Simulation summary

With HSE06, we obtain for a freestanding sheet of SnSSe (biaxially strained in plane by +1.6%) a calculated smallest direct gap of 2.220 eV.
Calculations on K3TaNb2O9 [P4/mmm] with HSE06@PBE yield a calculated smallest direct gap of 3.917 eV.